Simulation summary

Q: What does r2SCAN give for an additional Ni atom in porous low-k organosilicate (SiCOH) containing two CH3 groups for every three Si (defect charge +1, ensemble average over cells) (remark: the glass is a bond-switching model)?
A: The Bader charge of Ni at the start of migration is 0.75 e, the total magnetic moment in the initial state of migration is 1 Bohr magnetons, the nearest-neighbour distance of Ni in the initial state of migration is 2.03 Å and the lattice strain energy of the amorphous network before the migration jump is 0.73 eV.

Q: What does r2SCAN give for an Ni atom dissolved interstitially in amorphous Y2Si2O7 (charge state 0, averaged over the lowest-energy site in each cell) (remark: a learned potential made the glass)?
A: The QB(Ni) is 0.14 e and the N↑ − N↓ is 0.0 Bohr magnetons.

Q: What does r2SCAN give for nickel in an interstitial position (Ni_{i}) in orthorhombic RhSi in No. 62?
A: The net Bader charge of nickel is -0.96 e, the Ni site moment, m(Ni) is 0 Bohr magnetons, the relaxation volume is 11.9 Å^3, the d_min(Ni-Si) is 2.10 Å and the d_min(Ni-Rh) is 2.49 Å.